Compound  Space group  Theory  Remark  Result
Fm-3m Al(100) on P4/mbm YB4(001)  -  r2SCAN+rVV10  -  W_sep 2.52 J m-2; d_min (film–substrate) 2.25 angstrom; contact potential 0.999 eV
cubic Ar(100) grown on monoclinic SrSiO3(11-1)  -  r2SCAN+rVV10  -  W_sep 0.148 J m-2; d_min (film–substrate) 3.15 angstrom; interfacial dipole -0.217 eV
film of tetragonal KInTe2(110) on trigonal MgI2(0001)  -  r2SCAN+rVV10 with HSE06 band edges  -  barrier height for holes going from the film to the substrate 2.82 eV; barrier height for electrons going from the substrate to the film 0.292 eV
rutile IrO2(100) grown on tetragonal BaS3(100), coincidence cell 3  -  r2SCAN+rVV10  -  d_min (film–substrate) 2.23 angstrom; interfacial dipole 1.25 eV
monoclinic TaSe3(10-2) grown on chalcopyrite MgGeAs2(110), coincidence cell 2  -  r2SCAN+rVV10  this method failed a lab check: work of separation  W_sep 0.151 J m-2
film of trigonal Hf2N2S(01-11) on hexagonal MoTe2(0001), coincidence cell 2  -  r2SCAN+rVV10 with HSE06 band edges  -  barrier height for holes going from the film to the substrate -0.306 eV; barrier height for electrons going from the substrate to the film 0.235 eV
cubic LaPd3(100) grown on cubic TiN(100)  -  r2SCAN+rVV10  -  W_sep 2.66 J m-2; d_min (film–substrate) 2.16 angstrom; contact potential 2.07 eV
amorphous Si0.8Ta0.2O1.28N0.55 in contact with GaN  -  dielectric-dependent PBE0  a learned potential made the glass  calculated insulator bandgap Eg 5.95 eV
CuGeSiZr  P4/nmm, tetragonal  r²SCAN  -  density 6.62 g/cm^3; E_hull (compound itself excluded from the hull) 17 meV/atom; E_coh per atom 5.06 eV/atom; density of states at the Fermi level 0.38 per eV per atom
cubic RuAl(110)/rhombohedral BiAlO3(11-20) interface  -  r2SCAN+rVV10 with HSE06 band edges  this method failed a lab check: a barrier's change between two metals on one substrate  Schottky barrier height for electrons 1.13 eV; Schottky barrier height for holes 2.55 eV
B6Co21Ga2  Fm-3m, cubic  r²SCAN  -  maximum local moment m_max 2.09 μ_B; magnetic polarization J 1.077 T; magnitude of the spin polarisation P at the Fermi energy 59 %; FM stabilisation energy against the most favourable competing order 26 meV per magnetic atom
monolayer MoSi2N4 on TaS2  -  r2SCAN+rVV10 with HSE06 band edges  this method failed a lab check: a barrier's change between two contacts, against spectra  Schottky barrier height for electrons 1.97 eV; Schottky barrier height for holes 0.408 eV
I41/amd Sn(110) on I4/mmm ZrH2(101), fit 2  -  r2SCAN+rVV10  -  W_sep 1.60 J m-2; d_min (film–substrate) 2.43 angstrom; contact potential 0.777 eV
film of cubic AlAs(100) on tetragonal Pb2ZrTiO6(110) [perovskite (100)]  -  r2SCAN+rVV10 with HSE06 band edges  -  barrier height for holes going from the film to the substrate 2.19 eV
rock-salt HoAs(100) grown on orthorhombic BaTiO3(100)  -  r2SCAN+rVV10  -  d_min (film–substrate) 2.52 angstrom; interfacial dipole -0.320 eV
film of hexagonal BN(0001) on orthorhombic P(010)  -  r2SCAN+rVV10 with HSE06 band edges  -  barrier height for holes going from the film to the substrate -2.30 eV; barrier height for electrons going from the substrate to the film 2.82 eV